the aqueous cleavage of the Zr-N bond of Zr(OH)3-NH2 (a cluster model of the oxidised surface of a nitride of Zr) by HF2⁻, 3 further explicit waters, etchant at 1 mol/L, a path on which the metal first binds the new group / ωB97M-V/SMD//B3LYP-D4 (remark: this method missed its lab check; the metal has fewer neighbors than in many solids, so may react far more easily than its film; the metal may hold too few waters; ωB97M-V's barriers on metals are below measured ones) / Gibbs energy barrier at 25 °C (largest rise from the reactants or any minimum reached first) 44.4 kJ/mol / log10 of the Eyring rate per bond in s⁻¹ (25 °C, 1 mol/L of etchant) 5.0
the reaction CHNH* → CNH* + H* on Mo(321) / harmonic transition-state theory on RPBE//rev-vdW-DF2 / log10 of the forward rate constant in s⁻¹ (200 °C) 8.2 / log10 of the forward rate constant in s⁻¹ (300 °C) 9.1 / log10 of the forward rate constant in s⁻¹ (400 °C) 9.8 / log10 of the backward rate constant in s⁻¹ (300 °C, per site at unit coverages) 4.5
zinc-blende GaAs [F-43m], Sr on Ga's site / DD-RSH-CAM (remark: spin-orbit coupling matters here, and is left out; a lower state may be missing; this method missed its lab check) / transition level above valence band (0/-1) 0.59 eV / transition level below conduction band (0/-1) 0.98 eV
amorphous In-Ga-Zn oxide (In:Ga:Zn = 1:3:6), O atom (neighbours Zn at 1.91 Å (which has 4 O), Zn at 1.97 Å (4 O), Ga at 2.00 Å (5 O), Zn at 2.35 Å (5 O); 2.4 Å from the defect) at interstitial H (charge 0; as H on metal; nearest metals Ga at 1.8 Å, Ga at 2.5 Å, Zn at 2.7 Å, Zn at 3.1 Å and Zn at 3.3 Å) / LAK on r2SCAN geometries (remark: a learned potential made the glass; this form is never the stable one in HSE06) / net s spin on the atom (in its PAW sphere) 0.003 electrons / net p spin on the atom (in its PAW sphere) 0.137 electrons
Ga2O3 with an amorphous structure, O atom (bonded to 3 Ga at 1.88 to 1.90 Å) (the highest in coupling of 3 such), quenched structure 1, no defects / HSE06 on r2SCAN geometries (remark: such values missed their lab check; a learned potential made the glass) / quadrupole coupling C_Q of ¹⁷O 6.30 MHz
ZrO2(-111) (monoclinic, hydroxylated, bridging OH at 4.5 nm⁻²), C atom (bonded to H and 2 C; one of 5 alike) of intact adsorbed aniline, at a coverage of 0.75/nm² / r2SCAN+rVV10 (remark: a bond of the surface opens) / bond length C-H 1.08 Å / shortest bond length C-C 1.39 Å / longest bond length C-C 1.40 Å / height above the adsorbate-free surface's top heavy atom 1.8 Å
α-cristobalite SiO2(101) with 4.9 single silanols per nm², reaction Mg-O-H* + HfCl4 → Mg-O-HfCl3* + HCl (next cycle's ligand exchange; following O-H* + MgCp2 → O-Mg(C5H5)* + CpH and then O-Mg(C5H5)* + H2O → O-Mg(OH)* + CpH; the grafted Mg is bonded to two O and one OH of the surface), 1.63 nm² cell / r2SCAN+rVV10 (remark: not checked against measurements; other bonds change too; the reference surface relaxed to a lower form) / adsorption energy before reaction (negative if bound) -2.26 eV / reaction energy (from the separated reactants to the separated products) -0.11 eV / reaction energy (from the separated reactants to the adsorbed products, before desorption) -0.61 eV / desorption energy of the gaseous product 0.50 eV
Al2O3 on (110)-oriented In0.5Ga0.5As, model's 2 As atoms bonded to two Ga, one H and one In in the In0.5Ga0.5As in a stack / PBEsol on HSE06 geometries (remark: atoms' shifts narrowly missed their lab check; one small model of the interface; the alloy is an ordered stand-in) / mean initial-state As 3d binding-energy shift (relative to the mean line inside the In0.5Ga0.5As) 0.18 eV / lowest initial-state As 3d binding-energy shift (relative to the mean line inside the In0.5Ga0.5As) 0.16 eV / highest initial-state As 3d binding-energy shift (relative to the mean line inside the In0.5Ga0.5As) 0.19 eV
gas-phase dissociative ionization e⁻ + NiCpH → NiCp⁺ + H + 2 e⁻ / B2GP-PLYP-D3(BJ)//ωB97X-D3(BJ) (remark: not checked against measurements) / thermochemical threshold energy at 0 K 9.58 eV
Ge dangling bond with mixed back-bonding (two Si, one Ge) near SiO2-covered relaxed Si0.25Ge0.75(001), 0.9 Å into the Si0.25Ge0.75 from interface 1, total charge +1, reaction: Ge-H + H on an anion → bare Ge + H2 / DFT-HSE06 (remark: one path at one site in one model; this method missed its lab check) / energy of the transition state relative to the neutral dangling bond alone, H2 in the gas and a hole at the valence edge of Si0.25Ge0.75 0.85 eV / energy of the final state relative to the neutral dangling bond alone, H2 in the gas and a hole at the valence edge of Si0.25Ge0.75 0.38 eV
amorphous HfO2 surface at a coverage of 6.7 OH per nm², surface O atom (bonded to Hf, and to Si of the adsorbate; accepting an H bond from O; 1.1 Å below the adsorbate-free surface's top heavy atom) beside reacted SiCl4 (split into Cl3Si (on O) and Cl (on Hf)), at a coverage of 0.84/nm² / PBEsol ΔSCF on r2SCAN+rVV10 geometries (remark: its lab check passed, but had no case like this; one small patch, and a learned potential made the glass; other products may be lower) / core-level O 1s binding energy (from the vacuum level of the adsorbate-free surface, calibrated to one measured line) 536.14 eV / core-level O 1s binding-energy shift (relative to the substrate's own line) 1.63 eV
amorphous-phase Ta2O5, reaction Ta-O + H2 → Ta-H + H-O of one molecule with one Ta-O bond, scission of a representative 2.05 Å bond, with 6 O around the attacked tantalum and 3 Ta around the leaving oxygen, whose other bonds lie 108° and 124° from it / r2SCAN+rVV10 (remark: not checked against measurements; a learned potential made the glass; the search is unsure in glasses with a metal) / energy of the molecule beside the bond before it reacts (relative to the free gas and the empty glass) 0.53 eV
reaction Al(CH3)* → Al* + CH3* on Al-terminated Al3Ti(110) / optB88-vdW//rev-vdW-DF2 (remark: the same calculation in rev-vdW-DF2 missed its lab check) / activation barrier from the adsorbed reactant 1.08 eV
non-crystalline In–Ga–Zn oxide with [In]:[Ga]:[Zn] = 3:1:1, O atom (bonded to 1 In and 3 Zn; 2.92 Å from the defect) at an O vacancy holding two H (charge 0; as two H on metals; the missing O was bonded to 3 In; nearest metals In at 2.0 Å, In at 2.2 Å, In at 2.5 Å, Zn at 2.6 Å and In at 3.6 Å) / LAK on r2SCAN geometries (remark: such values missed their lab check; a learned potential made the glass) / quadrupole coupling C_Q of ¹⁷O 3.63 MHz
InGaZnO4 [P2/m], Si on Ga's site next to a vacancy of Zn, Ga and Zn ordered in rows, charge -1, C1 symmetry, local vibrational mode: the 3rd highest of 4, mainly a stretch of O-Si / DFT-r2SCAN / share of the mode's kinetic energy (on an O 1.68 Å from the defect's Si) 0.57 / share of the mode's kinetic energy (on an O 1.67 Å from the defect's Si) 0.18 / share of the mode's kinetic energy (on the defect's Si) 0.12 / share of the mode's kinetic energy (on an O 1.62 Å from the defect's Si) 0.05 / share of the mode's kinetic energy (on an O 1.65 Å from the defect's Si) 0.04
bond scission in SiClN(C(CH3)(NCH(CH3)2))(CH(CH3)2)* giving iPr-amd* + SiCl* on NiSi(111) with mixed Ni/Si termination, iPr-amd: N,N'-diisopropylacetamidinate / optB88-vdW//rev-vdW-DF2 (remark: the same calculation in rev-vdW-DF2 missed its lab check; the surface itself rearranges) / activation barrier from the adsorbed reactant 0.86 eV
bare Cu(111), reaction HfCl4 → HfCl3* + Cl* at a full inhibitor layer of methanesulfonic acid (bound by MeSO3H → CH3SO3* + ½ H2; 5.4 per nm²), 1.48 nm² cell / rev-vdW-DF2//r2SCAN+rVV10 (remark: not checked against measurements; an inhibitor lifts off the surface, over an unknown barrier; from a constrained structure, not a true saddle; includes a rearrangement of the surface; the inhibitors move aside, over an unknown barrier; the reference layer relaxed to a lower form; the top may be a constrained point on the way into the layer) / transition-state energy (relative to the separated reactants) -0.54 eV / shift of the transition-state energy by the inhibitor (inhibited less uninhibited surface, each at its best site) 0.10 eV
a-Al2O3 with a surface OH coverage of 7.2 per nm², Mo(CO)6 adsorbed on a full inhibitor layer of ethanol (bound by EtOH + OH* → C2H5O* + H2O; 5.4 per nm²), supercell area of 1.11 nm² / r2SCAN+rVV10 (remark: one patch of a glass that a learned potential made; the slab has a lower form) / shortest distance from the molecule's O to an inhibitor's H 2.53 Å / height of the precursor's Mo above the undisturbed layer's top heavy atom 1.5 Å / net Bader charge of the adsorbed molecule -0.03 e
Ta2N [P-3m1], randomly placed C atoms on N sites, 6.1 per 100 lattice sites, or 18% of the N sites / DFT-PBEsol / density 15.7 g/cm³ / volume change from the perfect crystal with as many sites (uncertain by 0.5 points or more) 0.5 %
TaSi2 (10-10) [P6_422], outer planes as cut: Ta/Si2/Si/Ta2 at depths of 0.0/0.7/1.3/2.1 Å / optB88-vdW//rev-vdW-DF2 (remark: not checked against measurements) / work function 4.1 eV; vs expt.: TaSi2 (P6222): work function = 4.71 eV (298 K)
aqueous cleavage of the Si-N bond of Si(SiH3)(NH2)2-NHSiH3 (a cluster model of silicon-rich nitride) by H3PO4, 3 extra explicit H2O, [etchant] = 1 M, associative pathway / ωB97M-V/C-PCM//B3LYP-D4 (remark: this method missed its lab check) / Gibbs energy of the product complex relative to the separated reactants (25 °C) -19.3 kJ/mol
non-crystalline In–Ga–Zn oxide with [In]:[Ga]:[Zn] = 1:1:4, Zn atom (neighbours O at 1.93, 1.94 and 1.97 Å; H at 1.70 and 1.83 Å; nearest metal Zn at 2.65 Å; 1.7 Å from the defect) at an O vacancy holding two H (charge +1; as two H on metals; the missing O was bonded to 1 In and 3 Zn; nearest metals Zn at 1.8 Å, Zn at 1.9 Å, Zn at 2.1 Å, In at 2.6 Å and Ga at 3.2 Å) / DFT-r2SCAN (remark: a learned potential made the glass; this form is never the stable one in HSE06) / net s spin on the atom (in its PAW sphere) -0.011 electrons / net p spin on the atom (in its PAW sphere) -0.009 electrons / net d spin on the atom (in its PAW sphere) 0.077 electrons
Ru(0001) surface with a 1/4 ML p(2×2) oxygen adlayer in hcp hollow sites, Si atom (in C2H6NSi; bonded to N, and to 3 Ru of the surface) of reacted SiH3(NMe2) (split into C2H7NSi (on Ru) and 2 × H (on Ru)), at a coverage of 0.99/nm² / PBEsol ΔSCF on r2SCAN+rVV10 geometries (remark: not checked against measurements; other products may be lower) / core-level Si 2p3/2 binding-energy shift (relative to Si bonded to 3 H and N in gaseous SiH3(NMe2), after adding the adsorbate-free surface's work function) -1.51 eV
Ru adatom on pseudomorphic 2 ML Cu/Ir(111) / r2SCAN+rVV10 (remark: the added element's arrangement is assumed) / distance to the nearest Cu atom (at the easiest hop's saddle) 2.38 Å / height above the clean surface's outermost atom (at the easiest hop's saddle) 1.62 Å / Bader charge (at the easiest hop's saddle) 0.01 e / magnitude of its Hirshfeld spin moment (at the easiest hop's saddle) 2.48 μB